Task: estimate the r²SCAN with semicore states result for an O atom (bonded to 3 In at 2.05 to 2.10 Å) in amorphous InGaZnO4 (cooled at 270 K/ps) (defect-free, quenched sample 1) (remark: such values missed their lab check; a learned potential made the glass).
Answer: ¹⁷O quadrupole coupling constant (C_Q) 4.13 MHz